Q: What does DFT (PBEsol) give for In3Al2GaAs3Sb3 (space group P31m)?
A: The N(E) within ~0.4 eV of EF is 0.108 states/eV per atom and the mixing energy relative to InGaAsSb and InAlAsSb in the P3m1 structure is 1.441 meV/atom.

Task: estimate the PBEsol+D3(BJ) result for cubic S (space group No. 221).
Answer: N(E) within ~0.4 eV of EF 0.437 states/eV per atom

Q: What does DFT (LDA) give for neutral V(O) in hexagonal Ag2O (27-site supercell)?
A: The N(E) within ~0.4 eV of EF is 0.427 states/eV per atom.

Task: estimate the SCAN result for tetragonal CoNiSi4 (space group No. 123) (remark: doubtful).
Answer: N(E) within ~0.4 eV of EF 0.186 states/eV per atom

Task: estimate the DFT (r2SCAN) result for cubic Hf2Mn (space group No. 227).
Answer: N(E) within ~0.4 eV of EF 0.791 states/eV per atom

Task: estimate the DFT (r2SCAN) result for Sn2Cu5Te7 (space group C2).
Answer: N(E) within ~0.4 eV of EF 0.252 states/eV per atom

Task: estimate the DFT (PBEsol) result for hexagonal Nb3Te4 (space group No. 176).
Answer: N(E) within ~0.4 eV of EF 0.435 states/eV per atom

Q: What does DFT (r2SCAN) give for a neutral Ge-on-Mo antisite in MoGeSi (space group I4mm) (27-atom cell)?
A: The N(E) within ~0.4 eV of EF is 0.260 states/eV per atom.

Task: estimate the DFT (PBEsol) result for rhombohedral Pb2CGe (space group No. 160).
Answer: N(E) within ~0.4 eV of EF 0.277 states/eV per atom

Q: What does DFT (PBE) give for orthorhombic WSiGe (space group No. 59)?
A: The N(E) within ~0.4 eV of EF is 0.205 states/eV per atom.

Task: estimate the DFT (PBEsol) result for AlIn3 (space group Pm-3m) (remark: doubtful).
Answer: N(E) within ~0.4 eV of EF 0.480 states/eV per atom

Q: What does PBE+D3(BJ) give for Zr(Nb) in trigonal SbNbS4 (space group No. 156) (1 out of 4)?
A: The N(E) within ~0.4 eV of EF is 0.526 states/eV per atom.

Task: estimate the DFT (PBEsol) result for N(O) (site 3 of 3) in tetragonal BaSrNb2O6 (space group No. 123) (8.33% N-doped).
Answer: N(E) within ~0.4 eV of EF 0.215 states/eV per atom

Task: estimate the DFT (PBE) result for orthorhombic HfTi2N3 (space group No. 71).
Answer: N(E) within ~0.4 eV of EF 0.420 states/eV per atom

Q: What does DFT (r2SCAN) give for tetragonal WSi2?
A: The N(E) within ~0.4 eV of EF is 0.093 states/eV per atom.

Task: estimate the DFT (PBE) result for Yb(Eu) in tetragonal EuTe (space group No. 139) (25% Yb doping, -2% biaxial strain in the (001) plane) (remark: doubtful).
Answer: N(E) within ~0.4 eV of EF 0.735 states/eV per atom and spin polarization near the Fermi level 81.13 %

Q: What does DFT (r2SCAN) give for rhombohedral Hg2AsI (space group No. 160)?
A: The N(E) within ~0.4 eV of EF is 0.066 states/eV per atom.

Task: estimate the GFN1-xTB (tight binding) result for TiPt2S2Se4 (space group P3m1).
Answer: N(E) within ~0.4 eV of EF 0.840 states/eV per atom

Q: What does DFT (r2SCAN) give for Cd substituting for Sn (site 4 of 4) in Ag5CuSn2 (space group Pm) (12.5% Cd)?
A: The N(E) within ~0.4 eV of EF is 0.270 states/eV per atom.

Task: estimate the DFT (PBEsol) result for neutral V(Si) in hexagonal CuGa2SiN4 (space group No. 187) (32-site supercell) (remark: doubtful).
Answer: N(E) within ~0.4 eV of EF 0.392 states/eV per atom

Task: estimate the DFT (LDA) result for cubic In (space group No. 229).
Answer: N(E) within ~0.4 eV of EF 0.456 states/eV per atom, elastic constant C11 42.48 GPa, elastic constant C12 48.31 GPa and elastic constant C44 7.47 GPa

Q: What does DFT (r2SCAN) give for hexagonal Ti3Co3GeSi2 (space group No. 189)?
A: The N(E) within ~0.4 eV of EF is 0.624 states/eV per atom.

Q: What does DFT (PBEsol) give for face-centered cubic Tc?
A: The N(E) within ~0.4 eV of EF is 1.073 states/eV per atom.

Q: What does r²SCAN+rVV10 give for neutral V(Ta) in trigonal HfTaSe4 (space group No. 164) (24-site supercell)?
A: The N(E) within ~0.4 eV of EF is 0.296 states/eV per atom.

Q: What does DFT (r2SCAN) give for Al (space group Fm-3m)?
A: The N(E) within ~0.4 eV of EF is 0.369 states/eV per atom.

Task: estimate the DFT (LDA) result for Ga(Ge) in orthorhombic TiGeSi (space group No. 22) (1 out of 12).
Answer: N(E) within ~0.4 eV of EF 0.399 states/eV per atom

Q: What does optB88-vdW give for Si substituting for Sb in Ge2SbGaTe5 (space group P3m1) (1 in 4)?
A: The N(E) within ~0.4 eV of EF is 0.338 states/eV per atom.

Q: What does DFT (PBE) give for Ti substituting for Nb in TaNb2N3 (space group P-6m2) (1 in 8) (remark: doubtful: the average over energy may be far from the value at the Fermi level itself, and can even change the other way)?
A: The N(E) within ~0.4 eV of EF is 0.208 states/eV per atom.

Task: estimate the DFT (PBE) result for tetragonal CoGa3 (space group No. 136).
Answer: N(E) within ~0.4 eV of EF 0.389 states/eV per atom

Q: What does DFT (r2SCAN) give for Ta(Nb) in orthorhombic Nb2MoSi6 (space group No. 21) (25% Ta-doped)?
A: The N(E) within ~0.4 eV of EF is 0.281 states/eV per atom.

Q: What does DFT (PBEsol) give for neutral O(i) in rhombohedral RhPt (space group No. 166) (32-site supercell)?
A: The N(E) within ~0.4 eV of EF is 1.484 states/eV per atom.

Task: estimate the DFT (PBE) result for orthorhombic CoNi3Si8 (space group No. 65).
Answer: N(E) within ~0.4 eV of EF 0.219 states/eV per atom